PbHgTe₂ in R3̄m, no. 166 (at 1 GPa) was studied in PET-OMAD-S (machine-learned potential), where its volume per atom equals 29.4 Å³ per atom.